[r2SCAN] CaRuGa4 in Pmma, no. 51: reflectance at 450 nm = 53 %, reflectance at 550 nm = 50 %, reflectance at 633 nm = 49 %, reflectance at 650 nm = 50 %